First-principles data

## the gas-phase reaction Si(CH3)3(N(CH3)2) + cyclo[OSiH2OSiH2OSiH2] → Si(CH3)3(OSiH2OSiH2OSiH2N(CH3)2), second reactant: a molecular model of a siloxane ring of three Si; surface modeled: silica
transition-state theory with Eckart tunneling on ωB97M-V//ωB97X-D3(BJ) results
remark: not checked against measurements
log10 of the reaction probability per collision (100 °C, high-pressure limit): -20.5
log10 of the reaction probability per collision (200 °C, high-pressure limit): -17.7
log10 of the reaction probability per collision (300 °C, high-pressure limit): -15.8
log10 of the reaction probability per collision (400 °C, high-pressure limit): -14.5

## the gas-phase ligand exchange MoCl4 + SiH(CH3)3 → MoHCl3 + SiCl(CH3)3
transition-state theory with Eckart tunneling on ωB97M-V//ωB97X-D3(BJ) results
remark: not checked against measurements
log10 of the reaction probability per collision (100 °C, high-pressure limit): -14.6
log10 of the reaction probability per collision (200 °C, high-pressure limit): -12.7
log10 of the reaction probability per collision (300 °C, high-pressure limit): -11.5
log10 of the reaction probability per collision (400 °C, high-pressure limit): -10.6

## amorphous SiO2 film surface with an areal OH density of 4.1/nm², reaction O-H* + Mo(NMe2)4 → O-Mo(NMe2)3* + HNMe2 (Mo(NMe2)4 = tetrakis(dimethylamido)molybdenum), 1.45 nm² slab cell, gas phase at 10 Pa
transition-state theory on HSE06-D3(BJ)//r²SCAN+rVV10 results
remark: r2SCAN+rVV10 missed its lab check on sticking probabilities; an upper limit; no saddle was found; one patch of a glass that a learned potential made; the slab has a lower form
log10 of the reaction probability per collision (250 °C): 0.0

## gas-phase oxidative addition of H2O to PtCl2(CO)2 to form PtH(OH)Cl2(CO)2
transition-state theory with Eckart tunneling on ωB97M-V//ωB97X-D3(BJ) results
remark: this method missed its lab check on rates; may be far slower at low pressure
log10 of the reaction probability per collision (100 °C, high-pressure limit): -41.5
log10 of the reaction probability per collision (200 °C, high-pressure limit): -33.7
log10 of the reaction probability per collision (300 °C, high-pressure limit): -28.6
log10 of the reaction probability per collision (400 °C, high-pressure limit): -24.9

## addition OsO4(g) + H2(g) → OsO2(OH)2(g)
transition-state theory with Eckart tunneling on ωB97M-V//ωB97X-D3(BJ) results
remark: not checked against measurements; may be far slower at low pressure
log10 of the reaction probability per collision (100 °C, high-pressure limit): -17.0
log10 of the reaction probability per collision (200 °C, high-pressure limit): -14.2
log10 of the reaction probability per collision (300 °C, high-pressure limit): -12.3
log10 of the reaction probability per collision (400 °C, high-pressure limit): -10.9

## the gas-phase oxidative addition Ru(dmbd)(CO)2 + H2 → RuH2(dmbd)(CO)2, dmbd: 2,3-dimethylbutadiene
transition-state theory with Eckart tunneling on ωB97M-V//ωB97X-D3(BJ) results
remark: this method missed its lab check on rates; in ωB97M-V at 300 °C it's limited by collisions, so only an upper bound; a lower saddle may exist; overstated, as the saddle lies below the reactants; may be far slower at low pressure
log10 of the reaction probability per collision (100 °C, high-pressure limit): 0.0
log10 of the reaction probability per collision (200 °C, high-pressure limit): 0.0
log10 of the reaction probability per collision (300 °C, high-pressure limit): -0.1
log10 of the reaction probability per collision (400 °C, high-pressure limit): -0.4

## SiH2I2 + Al(CH3)3 → SiH2ICH3 + Al(CH3)2I (gas-phase ligand exchange)
transition-state theory with Eckart tunneling on ωB97M-V//ωB97X-D3(BJ) results
remark: not checked against measurements
log10 of the reaction probability per collision (100 °C, high-pressure limit): -16.3
log10 of the reaction probability per collision (200 °C, high-pressure limit): -14.1
log10 of the reaction probability per collision (300 °C, high-pressure limit): -12.6
log10 of the reaction probability per collision (400 °C, high-pressure limit): -11.5

## pristine TiN(100), reaction Mo(PhEt)2 → C16H19Mo* + H* (by C-H scission, on the surface's metal atoms; Mo(PhEt)2 = bis(ethylbenzene)molybdenum) at a full inhibitor layer of butanethiol (bound by BuSH → C4H9S* + ½ H2; 5.6 per nm²), 1.78 nm² slab cell, gas phase at 10 Pa
transition-state theory on optB88-vdW//r²SCAN+rVV10 results
remark: not checked against measurements; a structure isn't fully relaxed; from a constrained structure, not a true saddle; the inhibitors move aside, over an unknown barrier; the reference layer relaxed to a lower form; with estimated vibrations
log10 of the reaction probability per collision (250 °C): -41.5

## amorphous TiO2 with 4.1 OH per nm², reaction Ru(PhEt)(Et-chd) → Ru(PhEt)* + Et-chd (Ru(PhEt)(Et-chd) = (1-ethyl-1,4-cyclohexadiene)(ethylbenzene)ruthenium), 1.46 nm² cell, gas at 10 Pa
transition-state theory on rev-vdW-DF2//r²SCAN+rVV10 results
remark: this method missed its lab check on sticking probabilities; a higher saddle may lie on the way; a lower path may exist; an upper limit; its electronic state is in doubt; may be too low, as electrons probably enter the slab's coarsely sampled conduction band; one patch of a glass that a learned potential made
log10 of the reaction probability per collision (250 °C): -9.9

## clean tungsten (110) surface, reaction [C4H10O3Si]H* + MoCl5 → [C4H10O3Si]MoCl4* + HCl at a full inhibitor layer of butyltrihydroxysilane (bound by Si(nBu)(OH)3 → SiC4H11O3* + ½ H2; 5.4 per nm²), less one molecule per cell,, 1.48 nm² slab cell, gas phase at 10 Pa
transition-state theory on optB88-vdW//r²SCAN+rVV10 results
remark: not checked against measurements; an unconfirmed saddle; each molecule is taken to wait as the bound ion; the reference layer relaxed to a lower form; with estimated vibrations
log10 of the reaction probability per collision (400 °C): 0.0

## gas-phase reaction MoO2Br2 + Si(OH)(OSiH3)3 → MoO(OSi(OSiH3)3)(OH)Br2, second reactant: a molecular model of a lone silanol; surface modeled: silica
transition-state theory with Eckart tunneling on ωB97M-V//ωB97X-D3(BJ) results
remark: not checked against measurements
log10 of the reaction probability per collision (100 °C, high-pressure limit): -16.7
log10 of the reaction probability per collision (200 °C, high-pressure limit): -15.0
log10 of the reaction probability per collision (300 °C, high-pressure limit): -13.9
log10 of the reaction probability per collision (400 °C, high-pressure limit): -13.0

## amorphous HfO2 film surface with an areal OH density of 6.7/nm², reaction [C2H5O]* + Hf(OtBu)4 → OtBu* + [C2H5O]Hf(OtBu)3 (Hf(OtBu)4 = tetrakis(tert-butoxo)hafnium) at a full inhibitor layer of ethanol (bound by EtOH + OH* → C2H5O* + H2O; 5.9 per nm²), 1.19 nm² slab cell, gas phase at 10 Pa
transition-state theory on r²SCAN+rVV10 results
remark: not checked against measurements; from a constrained structure, not a true saddle; one patch of a glass that a learned potential made; the constraint may raise the top; with estimated vibrations
log10 of the reaction probability per collision (250 °C): -31.2

## the gas-phase ligand exchange MoH2Cp2 + Zn(C2H5)2 → MoH(C2H5)Cp2 + ZnH(C2H5)
transition-state theory with Eckart tunneling on ωB97M-V//ωB97X-D3(BJ) results
remark: not checked against measurements; part of the path wasn't followed, so the barrier may be higher
log10 of the reaction probability per collision (100 °C, high-pressure limit): -28.9
log10 of the reaction probability per collision (200 °C, high-pressure limit): -24.2
log10 of the reaction probability per collision (300 °C, high-pressure limit): -21.2
log10 of the reaction probability per collision (400 °C, high-pressure limit): -19.0

## clean molybdenum (110) surface, reaction SiH2(NEt2)2 → SiH(NEt2)2* + H* (SiH2(NEt2)2 = bis(diethylamino)silane), 1.12 nm² slab cell, gas phase at 10 Pa
transition-state theory on rev-vdW-DF2//r²SCAN+rVV10 results
remark: this method missed its lab check on sticking probabilities; an upper limit; no saddle was found
log10 of the reaction probability per collision (250 °C): 0.0

## amorphous Al2O3 film surface with an areal OH density of 7.2/nm², reaction [C5H7O2]* + Mo(C6H6)2 → [C5H7O2]Mo(C6H6)* + C6H6 at a full inhibitor layer of acetylacetone (enol) (bound by Hacac + OH* → C5H7O2* + H2O; 3.6 per nm²), 1.11 nm² slab cell, gas phase at 10 Pa
transition-state theory on optB88-vdW//r²SCAN+rVV10 results
remark: not checked against measurements; a structure isn't fully relaxed; from a constrained structure, not a true saddle; one patch of a glass that a learned potential made; the slab has a lower form; the top may be a constrained point on the way into the layer; the true top may be higher; with estimated vibrations
log10 of the reaction probability per collision (250 °C): -12.5

## AlN(0001) with 3/4 ML NH2 and 1/4 ML NH3 on the top-layer Al atoms, reaction Ru(PhEt)(Et-chd) → Ru(PhEt)* + Et-chd (Ru(PhEt)(Et-chd) = (1-ethyl-1,4-cyclohexadiene)(ethylbenzene)ruthenium), 1.00 nm² slab cell, gas phase at 10 Pa
transition-state theory on rev-vdW-DF2//r²SCAN+rVV10 results
remark: this method missed its lab check on sticking probabilities; a lower path may exist; an upper limit; from a constrained structure, not a true saddle; the polar slab has an unscreened field; with estimated vibrations
log10 of the reaction probability per collision (250 °C): -22.3

## gas-phase reaction HN(CH3)2 + SiF(OSiH3)3 → HF + Si(OSiH3)3(N(CH3)2), second reactant: a molecular model of a fluoride; surface modeled: silica
transition-state theory with Eckart tunneling on ωB97M-V//ωB97X-D3(BJ) results
remark: not checked against measurements
log10 of the reaction probability per collision (100 °C, high-pressure limit): -14.8
log10 of the reaction probability per collision (200 °C, high-pressure limit): -13.1
log10 of the reaction probability per collision (300 °C, high-pressure limit): -12.0
log10 of the reaction probability per collision (400 °C, high-pressure limit): -11.1

## gas-phase protolysis TiCpCl3 + HCOOH → Ti(HCOO)CpCl2 + HCl
transition-state theory with Eckart tunneling on ωB97M-V//ωB97X-D3(BJ) results
remark: this method missed its lab check on rates
log10 of the reaction probability per collision (100 °C, high-pressure limit): -10.7
log10 of the reaction probability per collision (200 °C, high-pressure limit): -9.8
log10 of the reaction probability per collision (300 °C, high-pressure limit): -9.3
log10 of the reaction probability per collision (400 °C, high-pressure limit): -8.8

## gas-phase oxidative addition of H2O to RhCl(PF3)2 to form RhH(OH)Cl(PF3)2
transition-state theory with Eckart tunneling on ωB97M-V//ωB97X-D3(BJ) results
remark: this method missed its lab check on rates; may be far slower at low pressure
log10 of the reaction probability per collision (100 °C, high-pressure limit): -14.8
log10 of the reaction probability per collision (200 °C, high-pressure limit): -12.7
log10 of the reaction probability per collision (300 °C, high-pressure limit): -11.2
log10 of the reaction probability per collision (400 °C, high-pressure limit): -10.2

## addition RuO4(g) + CH3OH(g) → RuO3(CH3O)(OH)(g)
transition-state theory with Eckart tunneling on ωB97M-V//ωB97X-D3(BJ) results
remark: not checked against measurements; may be far slower at low pressure
log10 of the reaction probability per collision (100 °C, high-pressure limit): -20.7
log10 of the reaction probability per collision (200 °C, high-pressure limit): -17.3
log10 of the reaction probability per collision (300 °C, high-pressure limit): -15.1
log10 of the reaction probability per collision (400 °C, high-pressure limit): -13.4

## gas-phase reaction MoOF4 + Si(OCH3)(OSiH3)3 → MoO(CH3O)F3 + SiF(OSiH3)3, second reactant: a molecular model of a methoxy group; surface modeled: silica
transition-state theory with Eckart tunneling on ωB97M-V//ωB97X-D3(BJ) results
remark: not checked against measurements; overstated, as the saddle lies below the reactants
log10 of the reaction probability per collision (100 °C, high-pressure limit): -8.0
log10 of the reaction probability per collision (200 °C, high-pressure limit): -7.9
log10 of the reaction probability per collision (300 °C, high-pressure limit): -7.8
log10 of the reaction probability per collision (400 °C, high-pressure limit): -7.7

## addition MoOCl3(g) + BH3(g) → MoH(BH2O)Cl3(g)
transition-state theory with Eckart tunneling on ωB97M-V//ωB97X-D3(BJ) results
remark: not checked against measurements; part of the path wasn't followed, so the barrier may be higher; overstated, as the saddle lies below the reactants; may be far slower at low pressure
log10 of the reaction probability per collision (100 °C, high-pressure limit): -2.4
log10 of the reaction probability per collision (200 °C, high-pressure limit): -2.9
log10 of the reaction probability per collision (300 °C, high-pressure limit): -3.2
log10 of the reaction probability per collision (400 °C, high-pressure limit): -3.4

## the gas-phase protolysis WCl5 + CH3CH(CH3)OH → W(CH3CH(CH3)O)Cl4 + HCl
transition-state theory with Eckart tunneling on ωB97M-V//ωB97X-D3(BJ) results
remark: this method missed its lab check on rates; overstated, as the saddle lies below the reactants; strong spin-orbit coupling is left out
log10 of the reaction probability per collision (100 °C, high-pressure limit): -3.2
log10 of the reaction probability per collision (200 °C, high-pressure limit): -3.8
log10 of the reaction probability per collision (300 °C, high-pressure limit): -4.1
log10 of the reaction probability per collision (400 °C, high-pressure limit): -4.3

## gas-phase oxidative addition of N2H4 to RhCl(CO) to form Rh(NH2)2Cl(CO)
transition-state theory with Eckart tunneling on ωB97M-V//ωB97X-D3(BJ) results
remark: this method missed its lab check on rates; part of the path wasn't followed, so the barrier may be higher; needs a change of spin, so may be far slower; a far lower saddle may exist; may be far slower at low pressure; another path may be far faster
log10 of the reaction probability per collision (100 °C, triplet path, high-pressure limit): -14.4
log10 of the reaction probability per collision (200 °C, triplet path, high-pressure limit): -12.2
log10 of the reaction probability per collision (300 °C, triplet path, high-pressure limit): -10.8
log10 of the reaction probability per collision (400 °C, triplet path, high-pressure limit): -9.8

## clean ruthenium (0001) surface, reaction Hf(NO3)4 → HfN4O12* (with its ring open) at a full inhibitor layer of (dimethylamino)trimethylsilane (bound by SiMe3(NMe2) → SiC5H14N* + ½ H2; 1.9 per nm²), less one molecule per cell,, 1.57 nm² slab cell, gas phase at 10 Pa
transition-state theory on optB88-vdW//r²SCAN+rVV10 results
remark: not checked against measurements; an upper limit; with estimated vibrations
log10 of the reaction probability per collision (250 °C): 0.0

## the gas-phase oxygen transfer MoOF4 + CO → MoF4 + CO2
transition-state theory with Eckart tunneling on ωB97M-V//ωB97X-D3(BJ) results
remark: this method missed its lab check on rates; spin-contaminated; part of the path wasn't followed, so the barrier may be higher; needs a change of spin, so may be far slower
log10 of the reaction probability per collision (100 °C, singlet path, high-pressure limit): -31.4
log10 of the reaction probability per collision (200 °C, singlet path, high-pressure limit): -25.5
log10 of the reaction probability per collision (300 °C, singlet path, high-pressure limit): -21.6
log10 of the reaction probability per collision (400 °C, singlet path, high-pressure limit): -18.9

## gas-phase abstraction Ir(acac)(cod) + OH → Ir(CH3C(O)CHC(CH2)O)(cod) + H2O, acac: acetylacetonate, cod: 1,5-cyclooctadiene
transition-state theory with Eckart tunneling on ωB97M-V//ωB97X-D3(BJ) results
remark: not checked against measurements; part of the path wasn't followed, so the barrier may be higher; overstated, as the saddle lies below the reactants
log10 of the reaction probability per collision (100 °C, high-pressure limit): -1.4
log10 of the reaction probability per collision (200 °C, high-pressure limit): -2.2
log10 of the reaction probability per collision (300 °C, high-pressure limit): -2.7
log10 of the reaction probability per collision (400 °C, high-pressure limit): -2.9

## gas-phase silyl group transfer between PtCl2(CO)2 and SiH2Cl2 producing Pt(SiHCl2)Cl(CO)2 and HCl
transition-state theory with Eckart tunneling on ωB97M-V//ωB97X-D3(BJ) results
remark: not checked against measurements; a lower saddle may exist
log10 of the reaction probability per collision (100 °C, high-pressure limit): -21.8
log10 of the reaction probability per collision (200 °C, high-pressure limit): -18.4
log10 of the reaction probability per collision (300 °C, high-pressure limit): -16.2
log10 of the reaction probability per collision (400 °C, high-pressure limit): -14.6

## the gas-phase addition MoOCl3 + NH3 → Mo(NH2)(OH)Cl3
transition-state theory with Eckart tunneling on ωB97M-V//ωB97X-D3(BJ) results
remark: not checked against measurements; may be far slower at low pressure; the pair may be trapped as a complex
log10 of the reaction probability per collision (100 °C, high-pressure limit): -18.9
log10 of the reaction probability per collision (200 °C, high-pressure limit): -16.2
log10 of the reaction probability per collision (300 °C, high-pressure limit): -14.3
log10 of the reaction probability per collision (400 °C, high-pressure limit): -12.9

## oxidative addition (OA) reaction between gaseous Ru(dmbd)(CO)2 and CH4 that produces gaseous RuH(dmbd)(CH3)(CO)2, dmbd: 2,3-dimethylbutadiene
transition-state theory with Eckart tunneling on ωB97M-V//ωB97X-D3(BJ) results
remark: this method missed its lab check on rates; may be far slower at low pressure
log10 of the reaction probability per collision (100 °C, high-pressure limit): -12.1
log10 of the reaction probability per collision (200 °C, high-pressure limit): -10.5
log10 of the reaction probability per collision (300 °C, high-pressure limit): -9.3
log10 of the reaction probability per collision (400 °C, high-pressure limit): -8.5

## Mo native oxide, modeled as a-MoO3 with 4.1 OH/nm², reaction OH* + Hacac → acac* + H2O (Hacac = acetylacetone (enol)), 1.46 nm² slab cell, gas phase at 10 Pa
transition-state theory on optB88-vdW//r²SCAN+rVV10 results
remark: r2SCAN+rVV10 missed its lab check on sticking probabilities; one patch of a glass that a learned potential made
log10 of the reaction probability per collision (250 °C): -0.2

## gas-phase abstraction Ru(PhEt)(chd) + OH → Ru(cyclo[CH2CHCHCHCHCH])(PhEt) + H2O, PhEt: ethylbenzene, chd: 1,3-cyclohexadiene
transition-state theory with Eckart tunneling on ωB97M-V//ωB97X-D3(BJ) results
remark: not checked against measurements; in ωB97M-V at 300 °C it's limited by collisions, so only an upper bound; part of the path wasn't followed, so the barrier may be higher; overstated, as the saddle lies below the reactants
log10 of the reaction probability per collision (100 °C, high-pressure limit): 0.0
log10 of the reaction probability per collision (200 °C, high-pressure limit): 0.0
log10 of the reaction probability per collision (300 °C, high-pressure limit): -0.1
log10 of the reaction probability per collision (400 °C, high-pressure limit): -0.3